[r2SCAN+rVV10] BiAu2Th5 (I4/mcm), neutral Bi vacancy (V_Bi): net magnetic moment of the vacancy supercell relative to the pristine supercell = 0.01 μ_B
[DFT-r2SCAN] Ru4BiPb3O14 (C2), neutral O vacancy (V_O): net magnetic moment of the vacancy supercell relative to the pristine supercell = 0.35 μ_B
[DFT-r2SCAN] Mg3Ag2Li3Na4Te8 (P1), neutral Na vacancy (V_Na): net magnetic moment of the vacancy supercell relative to the pristine supercell = 0.00 μ_B
[DFT-r2SCAN] Mg2Ir5BeB2 (P4/mbm), neutral Mg vacancy: net magnetic moment of the vacancy supercell relative to the pristine supercell = 0.00 μ_B
[r2SCAN+U] BaLaCuTiO6 (Pma2), neutral O vacancy: net magnetic moment of the vacancy supercell relative to the pristine supercell = 0.18 μ_B
[DFT-HSE06] cubic barium zirconate, neutral O vacancy (V_O): net magnetic moment of the vacancy supercell relative to the pristine supercell = 0.00 μ_B
[DFT-r2SCAN] NiV4S8 (C2/m), neutral V vacancy: net magnetic moment of the vacancy supercell relative to the pristine supercell = 4.95 μ_B
[r2SCAN+rVV10] Y5As4Te (Immm), neutral Te vacancy (V_Te): net magnetic moment of the vacancy supercell relative to the pristine supercell = 0.00 μ_B
[r2SCAN+rVV10] SrSn2Bi (Cmcm), neutral Bi vacancy: net magnetic moment of the vacancy supercell relative to the pristine supercell = 0.00 μ_B
[DFT-r2SCAN] CuAgO2 (C2/m), neutral O vacancy (V_O): net magnetic moment of the vacancy supercell relative to the pristine supercell = 0.00 μ_B
[DFT-r2SCAN] Ca6RuO8 (Fm-3m), neutral O vacancy: net magnetic moment of the vacancy supercell relative to the pristine supercell = 0.00 μ_B
[DFT-r2SCAN] AlW4C3 (P6_3/mmc), neutral Al vacancy (V_Al): net magnetic moment of the vacancy supercell relative to the pristine supercell = 0.00 μ_B